Crystal	Symmetry	Method	Remark	Energy by which the lowest direct gap exceeds the band gap with the DD-r2SCANH functional [eV]
monoclinic Sr₂SiS₄	P2₁, monoclinic	DD-r2SCANH with spin-orbit coupling	-	0.16
CuInSnS₄ thiospinel	Imma, orthorhombic	DD-r2SCANH with spin-orbit coupling	-	0.16
rhombohedral NaSmS₂	R3̄m, rhombohedral	DD-r2SCANH	4f levels left out	0.75
ZrNF	P21/c	DD-r2SCANH with spin-orbit coupling	-	0.47
orthorhombic Cs₂TeO₄	Pnma, orthorhombic	DD-r2SCANH with spin-orbit coupling	-	0.00
orthorhombic YInO₃	Pnma, orthorhombic	DD-r2SCANH with spin-orbit coupling	-	0.00
rhombohedral BaHf(BO₃)₂	R3̄c, rhombohedral	DD-r2SCANH with spin-orbit coupling	-	0.00
monoclinic InTa₃O₉	P2₁/m, monoclinic	DD-r2SCANH with spin-orbit coupling	-	0.08
claudetite II (As₂O₃)	-	DD-r2SCANH with spin-orbit coupling	-	0.29
orthorhombic BaSiN₂	Cmce, orthorhombic	DD-r2SCANH with spin-orbit coupling	-	0.17
orthorhombic CsCuZrS₃	Cmcm, orthorhombic	DD-r2SCANH with spin-orbit coupling	-	0.00
β-MgMoO₄	-	DD-r2SCANH with spin-orbit coupling	-	0.05